Simulation summary

The etch step *AsH + HF(g) → F (on 1 Ga) + *AsH-H (HF splitting its H-F bond) on GaAs(110), with one OH on each top Ga and one H on each top As (in-plane supercell area: 1.35 nm2) was studied in RPBE//r2SCAN+rVV10 (remark: not checked against measurements; a higher saddle may lie on the way; the surface is metastable, as it has a lower form), where its ΔE‡ relative to the adsorbed state equals 1.86 eV, its TS energy relative to separated reactants equals 1.35 eV and its backward reaction barrier equals 0.67 eV.
Within HSE06-D3(BJ)//r2SCAN+rVV10, the ligand transfer F* + AlCl3 → Cl* + AlFCl2, which hands Cl to a top Si atom (originally bonded to 3 O and 1 F) on α-cristobalite SiO2(101) with an F coverage of 4.9 nm⁻² (in-plane supercell area: 1.63 nm2) (remark: r2SCAN+rVV10 missed its lab check on barriers; a higher saddle may lie on the way) is found to have a ΔE‡ relative to the adsorbed state of 0.89 eV, a TS energy relative to separated reactants of 0.16 eV, an activation energy of the reverse reaction, measured from the adsorbed products of 0.70 eV and a maximum energy climb along the path through desorption, from any state to a later one of 1.00 eV.
The reaction O-H* + TaCl5 → O-TaCl4* + HCl (first ligand exchange) on hydroxylated m-HfO2(001), OH_br density = 7.6 nm⁻² (br = bridging) (1.06 nm² simulation cell) was studied in r2SCAN+rVV10 (remark: this method missed its lab check on barriers; a lower path may exist), where its transition-state energy relative to the adsorbed state equals 0.69 eV, its transition state energy with respect to the isolated reactants equals -1.59 eV and its overall barrier height, largest energy difference between any state and a later, higher one, counting desorption equals 0.69 eV.
Within RPBE//r2SCAN+rVV10, the reaction HfCl4 → HfCl3* + Cl* on bare (0001) face of ruthenium (1.01 nm² periodic slab model) (remark: r2SCAN+rVV10 missed its lab check on barriers; the saddle may be that of another motion) is found to have a ΔE‡ (from the adsorbed state) of 0.16 eV and a TS energy relative to separated reactants of -0.45 eV.
Within r2SCAN+rVV10, the reaction [C2H3O2]* + Mo(PhEt)2 → [C2H3O2]Mo(PhEt)* + PhEt (Mo(PhEt)2 = bis(ethylbenzene)molybdenum) at a full inhibitor layer of acetic acid (bound by AcOH + NH2* → C2H3O2* + NH3; 4.3 per nm²) on a-Si3N4 with an areal density of 4.3 per nm² for NH2 and 4.3 per nm² for NH (1.16 nm² periodic slab model) (remark: not checked against measurements; crowded by its periodic images; from a constrained structure, not a true saddle; its edge-sharing tetrahedra may be unusually reactive; one patch of a glass that a learned potential made; the slab has a lower form; the top may be a constrained point on the way into the layer) is found to have a ΔE‡ (from the adsorbed state) of 2.47 eV.
Within r2SCAN+rVV10, the reaction SiH3* + H* → SiH2* + H2(g) (elimination from an adsorbed fragment; the group's H leaves with the other site's H, and its Si atom bonds to that site) at neighbouring atoms of two dimers in one row (Si-SiH3 and Si-H) on otherwise H-covered Si(001)-2×1 (2.36 nm² cell) (remark: not checked against measurements) is found to have an activation energy of 3.13 eV and a reverse reaction barrier relative to the adsorbed product state of 1.92 eV.
Within ωB97M-V//r2SCAN+rVV10, the reaction Ge-H* + PH3 → Ge-PH2* + H2 on H/Ge(100)-(2×1) at one H per dimer atom (1.28 nm² periodic slab model) (remark: r2SCAN+rVV10 missed its lab check on barriers) is found to have a ΔE‡ (from the adsorbed state) of 2.62 eV and a TS energy relative to separated reactants of 2.32 eV.
Within RPBE//r2SCAN+rVV10, the reaction SiH3* → SiH2* + H* (decomposition of an adsorbed fragment; the group's H moves to a surface Si atom that is three or more bonds from its site, and its Si atom bonds to a surface Ge atom that is two bonds from its site) at the two atoms of one dimer (Si-SiH3 and Si-H) on otherwise clean Si0.5Ge0.5(001)-(2×1) coherently strained to Si (−2.0% strain) (2.36 nm² simulation cell) (remark: r2SCAN+rVV10 missed its lab check on barriers; a spin crossing wasn't calculated; a state with two lone dangling bonds may have a lower, spin-polarized form; a structure isn't fully relaxed; one random arrangement of the alloy; the reference surface relaxed to a lower form) is found to have an activation energy of 1.28 eV and a backward reaction barrier of 1.01 eV.